Q: What does r2SCANh give for Zr3GeO8 in I-42m?
A: The calculated widest gap near the Fermi level is 5.517 eV and the calculated gap between filled and empty levels is 5.517 eV.